DFT results

α-cristobalite SiO2(101) with 4.9 single silanols per nm², reaction O-SnBr3* + H2O → O-SnBr2(OH)* + HBr (co-reactant's ligand exchange; following O-H* + SnBr4 → O-SnBr3* + HBr; the grafted Sn is bonded to one O of the surface), 1.63 nm² cell by transition-state theory on rev-vdW-DF2//r2SCAN+rVV10 (remark: r2SCAN+rVV10 missed its lab check on barriers; the products lie above the transition state) => log10 of the rate of crossing the barrier in s⁻¹ (from the gas at 1 Torr, per free site, 100 °C) -1.2, log10 of the rate of crossing the barrier in s⁻¹ (from the gas at 1 Torr, per free site, 200 °C) -0.9, log10 of the rate of crossing the barrier in s⁻¹ (from the gas at 1 Torr, per free site, 300 °C) -0.7, log10 of the rate of crossing the barrier in s⁻¹ (from the gas at 1 Torr, per free site, 400 °C) -0.5, log10 of the rate constant of crossing the barrier in s⁻¹ (from the adsorbed state, 100 °C) -0.1, log10 of the rate constant of crossing the barrier in s⁻¹ (from the adsorbed state, 200 °C) 2.4